First-principles data

Calculations on orthorhombic Ge6Se5S [Imm2, No. 44] with r2SCAN+rVV10 yield a density of 5.085 g/cm³, a mean distance to the nearest neighbour of 2.499 Å, a lattice constant a of 7.468 Å, a lattice constant b of 9.116 Å, a lattice constant c of 8.277 Å and a mean distance from S to its 3 nearest neighbours of 2.500 Å. With PET-MAD-S 1.6 (machine-learned potential), we obtain for tetragonal NaMg2AlSe4 [I-42m, No. 121] a volume of 26 Å³/atom. Calculations on the (11-20) face of hexagonal Sr2Au2PAs [P-6m2, No. 187] (film thickness 11.0 Å) with HSE06 yield a theoretical band gap of 0.5 eV. With optB88-vdW, we obtain for monoclinic Ag8In3 [C2/m, No. 12] (remark: doubtful: it includes the strain energy of another functional's geometry) a formation energy of 0.0 eV/atom. Calculations on a neutral W monovacancy in hexagonal WMoO4 [P-6m2, No. 187] (24-atom simulation cell, +2% equibiaxial strain parallel to (0001)) with LDA yield a theoretical gap between filled and empty levels of 0.000 eV. Calculations on N substituting for O in SrRuOsO6 [P312] (16.7% N) with r2SCAN yield a net spin moment of the cell of 1 μB. With HSE06, we obtain for monoclinic Ca3SnPb2Hg3O6Cl6 [Cm, No. 8] a mean distance from Pb to its 3 nearest neighbours of 2.373 Å and a mean distance from Sn to its 3 nearest neighbours of 2.160 Å. With HSE06, we obtain for a neutral F monovacancy (site 1 of 3) in a sheet of In3SeF7 (supercell of 33 atoms) (remark: doubtful) an ionization energy of 4.5 eV.